With r²SCAN+rVV10, we obtain for AgB3Os2 (P-3m1) a bulk modulus K of 240 GPa.

With G₀W₀@r²SCAN (with r²SCAN's spin-orbit coupling added), we obtain for ordered LiIn0.75Al0.25Ge (P-43m) a theoretical lowest direct energy gap at the G0W0 level including spin–orbit interaction of 0.64 eV and a theoretical difference between the direct and fundamental band gaps (G0W0+SOC) of 0.02 eV.

With r²SCAN+U, we obtain for Nd4NiMn3O12 (P-1) a cell volume per atom of 12 Å3/atom.

Calculations on AlC6O2Sc5Zr2 (I4/mmm) with r²SCAN yield a density ρ of 4.61 g/cm^3, an E_hull (compound itself excluded from the hull) of 178 meV/atom, a cohesive energy (E_coh) of 6.68 eV per atom and a DOS at the Fermi level of 0.33 per eV per atom.